Task: estimate the hybrid DFT (HSE06) result for a scandium atom occupying a hafnium lattice site (Sc_Hf) in Hf₂TiInC (No. 10) (1 in 12).
Answer: ΔE_sub -0.5 eV

Task: estimate the DFT (r2SCAN) result for a nickel atom occupying a copper lattice site (Ni_Cu) (site 2 of 2) in CuBiO₂ (No. 2) (1 in 6).
Answer: ΔE_sub 0.5 eV

Q: What does hybrid DFT (HSE06) give for Y substituting for Nb in 1T-NbSe2 (P-3m1) (1 in 9) (remark: doubtful: it includes the strain energy of another functional's geometry)?
A: The ΔE_sub is -1.4 eV.

Q: What does PET-OMat-S (machine-learned potential) give for a bismuth atom occupying a tellurium lattice site (Bi_Te) (next to 2 Cd and 2 Zn) in CdZn₃Se₂Te₂ (No. 38) (1 in 8)?
A: The ΔE_sub is 1.9 eV.

Task: estimate the MACE-MPA-0 (machine-learned potential) result for N substituting for O (next to 4 In) in In3AlO6 (P-6m2) (1 in 18).
Answer: ΔE_sub 4.2 eV

Task: estimate the SevenNet-0 (machine-learned potential) result for a silicon atom occupying an arsenic lattice site (Si_As) (site 4 of 4) in AlB₃As₄ (No. 160) (1 in 16).
Answer: ΔE_sub 0.8 eV

Task: estimate the DFT (r2SCAN) result for a zinc atom occupying a nickel lattice site (Zn_Ni) in rhombohedral Ni₃C (1 in 24).
Answer: ΔE_sub 0.5 eV

Task: estimate the DFT (r2SCAN) result for an indium atom occupying a tin lattice site (In_Sn) in IrSnSe (No. 14) (1 in 12).
Answer: ΔE_sub 0.7 eV